Task: estimate the rev-vdW-DF2//r2SCAN+rVV10 result for the removal of one surface atom as Ru(g) on RuAl(110) + 8.0 Cl/nm² (adsorbed on the bare surface) (in-plane supercell area: 1.00 nm2) (remark: not checked against measurements; an upper bound; r2SCAN+rVV10's magnetism here may be an artefact).
Answer: removal energy of the most easily removed site found, with surface species providing any ligands 7.02 eV

Q: What does rev-vdW-DF2//r2SCAN+rVV10 give for the removal of one surface atom as AlCl3(g) on rearranged OH-bearing amorphous Al₂O₃ slab with 3.6 Cl atoms per nm² in place of OH (in-plane supercell area: 1.11 nm2) (remark: not checked against measurements; a rebuilt layer, which a real surface needn't reach; an upper bound; one patch of a glass that a learned potential made)?
A: The removal energy of the most easily removed site found, with surface species providing any ligands is 4.96 eV.

Task: estimate the r2SCAN+rVV10 result for the removal of one surface atom as CuH(g) on initially clean Cu(100) after adsorption of 1.0 H atoms per nm² (in-plane supercell area: 1.01 nm2) (remark: not checked against measurements; an upper bound).
Answer: removal energy of the most easily removed site found, with surface species providing any ligands 4.37 eV

Q: What does rev-vdW-DF2//r2SCAN+rVV10 give for the removal of one surface atom as SiO(g) on (2×1)-reconstructed Si₀.₅Ge₀.₅(100) surface with every dimer atom capped by a single H, after adsorbing 19.6 × 10¹⁴ O atoms/cm² (in-plane supercell area: 1.23 nm2) (remark: not checked against measurements; a rebuilt layer, which a real surface needn't reach; an upper bound; one random arrangement of the alloy)?
A: The removal energy of the most easily removed site found, with surface species providing any ligands is 4.09 eV.

Task: estimate the RPBE//r2SCAN+rVV10 result for the removal of one surface atom as SiCl3(g) on initially clean Si(100)-p(2×2) with buckled dimers after adsorption of 10.2 Cl atoms per nm² (in-plane supercell area: 1.18 nm2) (remark: not checked against measurements; a rebuilt layer, which a real surface needn't reach; an upper bound).
Answer: removal energy of the most easily removed site found, with surface species providing any ligands 1.75 eV

Task: estimate the HSE06//r2SCAN+rVV10 result for the removal of one surface atom as MgBr2(g) on MgO(100), starting from the clean surface, with 2.8 O per nm² each exchanged for 2 Br (in-plane supercell area: 1.41 nm2) (remark: not checked against measurements; a rebuilt layer, which a real surface needn't reach; an upper bound).
Answer: removal energy of the most easily removed site found, with surface species providing any ligands 1.96 eV

Q: What does HSE06//r2SCAN+rVV10 give for the removal of one surface atom as InF3(g) on initially bare InP(110), after adsorbing 4.1 F per nm² (1.47 nm² cell) (remark: not checked against measurements; a rebuilt layer, which a real surface needn't reach; an upper bound)?
A: The removal energy of the most easily removed site found, with surface species providing any ligands is 4.33 eV.

Q: What does rev-vdW-DF2//r2SCAN+rVV10 give for the removal of one surface atom as AlH(g) on initially clean Al(110) after adsorption of 2.2 H atoms per nm² (in-plane supercell area: 0.90 nm2) (remark: not checked against measurements; an upper bound)?
A: The removal energy of the most easily removed site found, with surface species providing any ligands is 2.59 eV.

Q: What does HSE06//r2SCAN+rVV10 give for the removal of one surface atom as H2O(g) on hydroxylated monoclinic-phase HfO₂(-111) with 2.3 terminal OH/nm² and 2.3 bridging OH/nm², after adsorbing 4.6 HCl/nm² (in-plane supercell area: 1.31 nm2) (remark: not checked against measurements; an upper bound)?
A: The removal energy of the most easily removed site found, with surface species providing any ligands is 1.27 eV.

Q: What does rev-vdW-DF2//r2SCAN+rVV10 give for the removal of one surface atom as H2O(g) on hydroxylated monoclinic ZrO2(-111), with 4.5 bridging OH per nm², after adsorbing 0.8 HF per nm² (1.33 nm² cell) (remark: not checked against measurements; a rebuilt layer, which a real surface needn't reach; an upper bound)?
A: The removal energy of the most easily removed site found, with surface species providing any ligands is 1.09 eV.

Task: estimate the HSE06//r2SCAN+rVV10 result for the removal of one surface atom as SiCl4(g) on β-Si₃N₄(10-10) (bare starting surface) after loss of 2.3 N/nm² and uptake of 3 Cl per N lost (in-plane supercell area: 1.32 nm2) (remark: not checked against measurements; a rebuilt layer, which a real surface needn't reach; an upper bound).
Answer: removal energy of the most easily removed site found, with surface species providing any ligands 7.11 eV

Q: What does RPBE//r2SCAN+rVV10 give for the removal of one surface atom as ZnCl2(g) on rearranged OH-bearing amorphous InGaZnO₄ slab with 3.4 Cl atoms per nm² in place of OH (in-plane supercell area: 1.16 nm2) (remark: not checked against measurements; a rebuilt layer, which a real surface needn't reach; an upper bound; one patch of a glass that a learned potential made)?
A: The removal energy of the most easily removed site found, with surface species providing any ligands is 2.44 eV.

Task: estimate the r2SCAN+rVV10 result for the removal of one surface atom as CF2(g) on initially unpassivated, dimerized diamond (100) in the symmetric (2×1) structure, after adsorbing 23.7 fluorine atoms per nm² (in-plane supercell area: 1.01 nm2) (remark: not checked against measurements; a rebuilt layer, which a real surface needn't reach; an upper bound; r2SCAN+rVV10's magnetism here may be an artefact).
Answer: removal energy of the most easily removed site found, with surface species providing any ligands 2.80 eV

Task: estimate the r2SCAN+rVV10 result for the removal of one surface atom as Ir(g) on initially clean Ir(111) after adsorption of 1.3 S atoms per nm² (in-plane supercell area: 0.76 nm2) (remark: not checked against measurements; an upper bound).
Answer: removal energy of the most easily removed site found, with surface species providing any ligands 9.75 eV

Q: What does r2SCAN+rVV10 give for the removal of one surface atom as SO2(g) on O-adsorbed monolayer MoS₂ at a coverage of 2.9 O nm⁻² (in-plane supercell area: 1.40 nm2) (remark: not checked against measurements; an upper bound; this coverage is unstable against its neighbours, or a lower structure was missed)?
A: The removal energy of the most easily removed site found, with surface species providing any ligands is 1.29 eV.

Q: What does RPBE//r2SCAN+rVV10 give for the removal of one surface atom as TiF4(g) on TiN(111), with a full layer of O in the places of the next N, after adsorbing 19.4 F per nm² (in-plane supercell area: 0.93 nm2) (remark: not checked against measurements; a rebuilt layer, which a real surface needn't reach; an upper bound)?
A: The removal energy of the most easily removed site found, with surface species providing any ligands is -0.01 eV.

Q: What does rev-vdW-DF2//r2SCAN+rVV10 give for the removal of one surface atom as Mo(g) on initially bare Mo(110), after adsorbing 3.6 Cl per nm² (0.84 nm² cell) (remark: not checked against measurements; an upper bound)?
A: The removal energy of the most easily removed site found, with surface species providing any ligands is 7.68 eV.

Task: estimate the RPBE//r2SCAN+rVV10 result for the removal of one surface atom as ZnBr2(g) on initially bare wurtzite ZnO(10-10), after replacing 0.7 O per nm² by 2 Br each (1.34 nm² cell) (remark: not checked against measurements; an upper bound).
Answer: removal energy of the most easily removed site found, with surface species providing any ligands 1.64 eV

Task: estimate the rev-vdW-DF2//r2SCAN+rVV10 result for the removal of one surface atom as PtCl4(g) on initially clean Pt(110) after adsorption of 6.9 Cl atoms per nm² (in-plane supercell area: 0.87 nm2) (remark: not checked against measurements; an upper bound; r2SCAN+rVV10's magnetism here may be an artefact).
Answer: removal energy of the most easily removed site found, with surface species providing any ligands 5.78 eV

Task: estimate the r2SCAN+rVV10 result for the removal of one surface atom as SiF4(g) on initially bare CoSi2(111), ending in a Si-Co-Si trilayer, after adsorbing 16.4 F per nm² (in-plane supercell area: 1.10 nm2) (remark: not checked against measurements; a rebuilt layer, which a real surface needn't reach; an upper bound; r2SCAN+rVV10's magnetism here may be an artefact).
Answer: removal energy of the most easily removed site found, with surface species providing any ligands 0.95 eV

Task: estimate the r2SCAN+rVV10 result for the removal of one surface atom as Ni(g) on NiAl(110) + 1.1 I/nm² (adsorbed on the bare surface) (in-plane supercell area: 0.92 nm2) (remark: not checked against measurements; an upper bound).
Answer: removal energy of the most easily removed site found, with surface species providing any ligands 5.59 eV

Task: estimate the rev-vdW-DF2//r2SCAN+rVV10 result for the removal of one surface atom as GaF3(g) on hydroxylated β-Ga₂O₃(010) (initially 5.8 terminal and 5.8 bridging OH/nm²) with 5.8 OH/nm² replaced by F (in-plane supercell area: 1.37 nm2) (remark: not checked against measurements; an upper bound).
Answer: removal energy of the most easily removed site found, with surface species providing any ligands 4.41 eV

Task: estimate the HSE06//r2SCAN+rVV10 result for the removal of one surface atom as NH3(g) on pristine AlN(10-10) after adsorption of 4.3 HCl/nm² (in-plane supercell area: 0.93 nm2) (remark: not checked against measurements; an upper bound).
Answer: removal energy of the most easily removed site found, with surface species providing any ligands 6.08 eV

Task: estimate the RPBE//r2SCAN+rVV10 result for the removal of one surface atom as Pd(g) on initially clean Pd(111) after adsorption of 3.8 H atoms per nm² (in-plane supercell area: 0.79 nm2) (remark: not checked against measurements; an upper bound; its electronic state is in doubt; r2SCAN+rVV10's magnetism here may be an artefact).
Answer: removal energy of the most easily removed site found, with surface species providing any ligands 3.92 eV

Q: What does r2SCAN+rVV10 give for the removal of one surface atom as GeF(g) on initially clean Ge(100)-p(2×2) with buckled dimers after adsorption of 7.8 F atoms per nm² (in-plane supercell area: 1.28 nm2) (remark: not checked against measurements; a rebuilt layer, which a real surface needn't reach; an upper bound)?
A: The removal energy of the most easily removed site found, with surface species providing any ligands is 4.04 eV.

Task: estimate the HSE06//r2SCAN+rVV10 result for the removal of one surface atom as SiCl4(g) on α-quartz SiO₂(0001), 9.7 geminal silanols/nm², after 6.3 OH/nm² were exchanged for Cl (in-plane supercell area: 1.44 nm2) (remark: not checked against measurements; an upper bound).
Answer: removal energy of the most easily removed site found, with surface species providing any ligands 3.42 eV

Task: estimate the RPBE//r2SCAN+rVV10 result for the removal of one surface atom as RuO3(g) on initially clean Ru(0001) after adsorption of 15.9 O atoms per nm² (in-plane supercell area: 0.76 nm2) (remark: not checked against measurements; an upper bound).
Answer: removal energy of the most easily removed site found, with surface species providing any ligands 2.89 eV

Task: estimate the rev-vdW-DF2//r2SCAN+rVV10 result for the removal of one surface atom as CCl4(g) on 4H-SiC(0001), with one H on each top Si atom, after adsorbing 6.1 HCl per nm² (in-plane supercell area: 0.98 nm2) (remark: not checked against measurements; a rebuilt layer, which a real surface needn't reach; an upper bound; on the hexagonally stacked one of this polytype's two terraces).
Answer: removal energy of the most easily removed site found, with surface species providing any ligands 7.29 eV

Task: estimate the RPBE//r2SCAN+rVV10 result for the removal of one surface atom as AgBr(g) on initially clean Ag(100) after adsorption of 18.1 Br atoms per nm² (in-plane supercell area: 1.33 nm2) (remark: not checked against measurements; a rebuilt layer, which a real surface needn't reach; an upper bound).
Answer: removal energy of the most easily removed site found, with surface species providing any ligands 0.92 eV